First-principles data

When CuAu2BiIn (space group P3m1) is calculated with GGA-PBEsol, the electronic DOS in a window of about ±0.2 eV centered on the Fermi energy is 0.345 states/eV per atom, the elastic stiffness constant C<sub>11</sub> is 114.9 GPa, the elastic stiffness constant C<sub>12</sub> is 97.77 GPa, the elastic stiffness constant C<sub>13</sub> is 74.95 GPa, the elastic stiffness constant C<sub>33</sub> is 97.11 GPa and the elastic stiffness constant C<sub>44</sub> is 10.78 GPa.
We ran r²SCAN on RuB (space group P6<sub>3</sub>/mmc, #194) and found that its electronic DOS in a window of about ±0.2 eV centered on the Fermi energy is 0.741 states/eV per atom and its average electron speed at the Fermi level is 4.013 10⁵ m/s.
We ran GGA-PBEsol on MgNi2Ga (space group P4/mmm) and found that its electronic DOS in a window of about ±0.2 eV centered on the Fermi energy is 0.555 states/eV per atom, its average electron speed at the Fermi level is 4.902 10⁵ m/s, its arithmetic mean of the Voigt and Reuss shear moduli is 44.75 GPa, its E<sub>Hill</sub> is 119.5 GPa, its elastic stiffness constant C<sub>11</sub> is 146.2 GPa and its elastic stiffness constant C<sub>12</sub> is 116.2 GPa.
We ran HSE on SrAu<sub>2</sub>ZnSn (space group I-4m2, #119) and found that its electronic DOS in a window of about ±0.2 eV centered on the Fermi energy is 0.407 states/eV per atom.
We ran HSE on Sc2GeN (space group P63/mmc) and found that its electronic DOS in a window of about ±0.2 eV centered on the Fermi energy is 0.215 states/eV per atom, its arithmetic mean of the Voigt and Reuss shear moduli is 91.88 GPa, its E<sub>Hill</sub> is 224.1 GPa, its elastic stiffness constant C<sub>11</sub> is 246.8 GPa, its elastic stiffness constant C<sub>12</sub> is 70.89 GPa and its elastic stiffness constant C<sub>13</sub> is 73.85 GPa.
When WC-type ZrS (space group P-6m2) is calculated with r²SCAN, the electronic DOS in a window of about ±0.2 eV centered on the Fermi energy is 0.084 states/eV per atom.
When NbTa<sub>2</sub>W<sub>3</sub> (space group P4/mmm, #123) is calculated with optB88-vdW, the electronic DOS in a window of about ±0.2 eV centered on the Fermi energy is 0.714 states/eV per atom.
When ScZrRuRh (space group P4mm, #99) is calculated with LDA (remark: doubtful), the electronic DOS in a window of about ±0.2 eV centered on the Fermi energy is 0.379 states/eV per atom and the average electron speed at the Fermi level is 3.167 10⁵ m/s.
We ran r²SCAN on La<sub>2</sub>P (space group I4<sub>1</sub>/amd, #141) and found that its electronic DOS in a window of about ±0.2 eV centered on the Fermi energy is 1.181 states/eV per atom, its directionally averaged bare plasma frequency is 3.223 eV, its ab-plane unscreened plasma frequency is 3.229 eV, its Drude plasma energy ħω_p along the c axis is 3.212 eV, its bulk resistivity × MFP, directional mean is 17.89 10⁻¹⁶ Ω m² and its in-plane ρλ product is 16.54 10⁻¹⁶ Ω m².
When CdLa3O (space group Pm-3m) (-1% uniaxial strain along [110]) is calculated with r2SCAN+D3(BJ) (remark: doubtful), the electronic DOS in a window of about ±0.2 eV centered on the Fermi energy is 0.606 states/eV per atom.
When AlB (space group R-3m, #166) is calculated with HSE, the electronic DOS in a window of about ±0.2 eV centered on the Fermi energy is 0.174 states/eV per atom and the average electron speed at the Fermi level is 14.44 10⁵ m/s.
We ran GGA-PBEsol on La<sub>2</sub>Sc<sub>2</sub>Si<sub>2</sub>N (space group I4/mmm, #139) and found that its electronic DOS in a window of about ±0.2 eV centered on the Fermi energy is 0.831 states/eV per atom, its arithmetic mean of the Voigt and Reuss shear moduli is 51.86 GPa, its E<sub>Hill</sub> is 129.4 GPa, its elastic stiffness constant C<sub>11</sub> is 181.3 GPa, its elastic stiffness constant C<sub>12</sub> is 57.04 GPa and its elastic stiffness constant C<sub>13</sub> is 36.35 GPa.
When TiNbTa<sub>4</sub> (space group F-43m, #216) is calculated with LDA, the electronic DOS in a window of about ±0.2 eV centered on the Fermi energy is 1.484 states/eV per atom.
When Pt<sub>3</sub>Al (space group Pm-3m, #221) (-1.5% uniaxial strain parallel to [111]) is calculated with HSE, the electronic DOS in a window of about ±0.2 eV centered on the Fermi energy is 0.543 states/eV per atom, the average electron speed at the Fermi level is 4.618 10⁵ m/s, the strain energy E<sub>s</sub> is 2.890 meV per atom and the σ<sub>uniaxial</sub> (tensile > 0) is -4.531 GPa.
We ran GGA-PBEsol on SrYSn<sub>4</sub> (space group I-4m2, #119) and found that its electronic DOS in a window of about ±0.2 eV centered on the Fermi energy is 0.450 states/eV per atom.
When TiPt<sub>2</sub>Se<sub>4</sub>Te<sub>2</sub> (space group P-3m1, #164) (+2% uniaxial strain parallel to [11-20]) is calculated with LDA, the electronic DOS in a window of about ±0.2 eV centered on the Fermi energy is 0.491 states/eV per atom, the spin polarisation of the electronic states near the Fermi level is 18.35 % and the largest atomic spin magnetic moment is 0.159 μ_B.
When PtRhAl<sub>2</sub> (space group I-4m2, #119) (same cell size and shape as PtNiAl<sub>2</sub>) is calculated with GGA-PBEsol, the electronic DOS in a window of about ±0.2 eV centered on the Fermi energy is 0.420 states/eV per atom, the average electron speed at the Fermi level is 5.833 10⁵ m/s, the directionally averaged bare plasma frequency is 5.841 eV, the ab-plane unscreened plasma frequency is 6.062 eV, the Drude plasma energy ħω_p along the c axis is 5.371 eV and the bulk resistivity × MFP, directional mean is 9.686 10⁻¹⁶ Ω m².
We ran HSE on β′-TiCu<sub>4</sub> and found that its electronic DOS in a window of about ±0.2 eV centered on the Fermi energy is 0.352 states/eV per atom.
When Mo2SiP (space group P4mm) is calculated with GGA-PBEsol, the electronic DOS in a window of about ±0.2 eV centered on the Fermi energy is 0.362 states/eV per atom, the average electron speed at the Fermi level is 5.135 10⁵ m/s, the arithmetic mean of the Voigt and Reuss shear moduli is 154.5 GPa, the E<sub>Hill</sub> is 379.0 GPa, the elastic stiffness constant C<sub>11</sub> is 394.9 GPa and the elastic stiffness constant C<sub>12</sub> is 149.9 GPa.
We ran HSE on BaCaMg (space group Imma, #74) (remark: doubtful: the average over energy may be far from the value at the Fermi level itself, and can even change the other way) and found that its electronic DOS in a window of about ±0.2 eV centered on the Fermi energy is 0.968 states/eV per atom.
When CaNiSiGe<sub>2</sub> (space group I4mm, #107) (same cell size and shape as CaPtSiGe<sub>2</sub>) is calculated with MS0, the electronic DOS in a window of about ±0.2 eV centered on the Fermi energy is 0.374 states/eV per atom.
We ran PBEsol+D3(BJ) on rocksalt GeC (space group Fm-3m, #225) and found that its electronic DOS in a window of about ±0.2 eV centered on the Fermi energy is 0.415 states/eV per atom, its average electron speed at the Fermi level is 6.965 10⁵ m/s and its relative total energy (R3m phase taken as zero) is 710.3 meV per atom.
We ran LDA on YNiHgGe<sub>2</sub> (space group I-4m2, #119) and found that its electronic DOS in a window of about ±0.2 eV centered on the Fermi energy is 0.248 states/eV per atom.
We ran r2SCAN+SOC on ZrAu (space group Pmma, #51) and found that its electronic DOS in a window of about ±0.2 eV centered on the Fermi energy is 0.876 states/eV per atom and its average electron speed at the Fermi level is 3.747 10⁵ m/s.
When PtNi<sub>2</sub>Al (space group I-4m2, #119) is calculated with PBEsol+SOC, the electronic DOS in a window of about ±0.2 eV centered on the Fermi energy is 1.182 states/eV per atom, the largest atomic spin magnetic moment is 0.126 μ_B and the largest absolute orbital contribution to an atom's magnetic moment is 0.015 μ_B.
We ran HSE on HfNbCGa (space group P63mc) and found that its electronic DOS in a window of about ±0.2 eV centered on the Fermi energy is 0.223 states/eV per atom.
When PtCu2 (space group P-62m) is calculated with HSE, the electronic DOS in a window of about ±0.2 eV centered on the Fermi energy is 0.254 states/eV per atom.
When WPtAg (space group P4/nmm, #129) (+1.2% isotropic strain within the (001) plane) is calculated with GGA-PBEsol, the electronic DOS in a window of about ±0.2 eV centered on the Fermi energy is 0.394 states/eV per atom, the strain energy E<sub>s</sub> is 5.271 meV per atom and the ⟨σ<sub>∥</sub>⟩ (tension positive) is 4.388 GPa.
When Zr<sub>5</sub>WC<sub>3</sub> (space group P3m1, #156) is calculated with r2SCAN+SOC (remark: doubtful), the electronic DOS in a window of about ±0.2 eV centered on the Fermi energy is 0.701 states/eV per atom.
When NbHfB<sub>2</sub> (space group Amm2, #38) (same cell size and shape as NbWB<sub>2</sub>) is calculated with GGA-PBEsol, the electronic DOS in a window of about ±0.2 eV centered on the Fermi energy is 0.363 states/eV per atom, the average electron speed at the Fermi level is 4.974 10⁵ m/s, the directionally averaged bare plasma frequency is 5.106 eV and the bulk resistivity × MFP, directional mean is 11.25 10⁻¹⁶ Ω m².
When RhIn<sub>2</sub> (space group P4/mmm, #123) (same cell size and shape as CoIn<sub>2</sub>) is calculated with AM05, the electronic DOS in a window of about ±0.2 eV centered on the Fermi energy is 0.430 states/eV per atom and the average electron speed at the Fermi level is 8.104 10⁵ m/s.
We ran r²SCAN on ordered Sn<sub>0.125</sub>Ge<sub>0.625</sub>Si<sub>0.25</sub> (space group Cmm2, #35) ((001) plane strained biaxially by +4.5%, remaining dimensions unchanged) and found that its electronic DOS in a window of about ±0.2 eV centered on the Fermi energy is 0.032 states/eV per atom, its strain energy E<sub>s</sub> is 44.69 meV per atom and its ⟨σ<sub>∥</sub>⟩ (tension positive) is 6.096 GPa.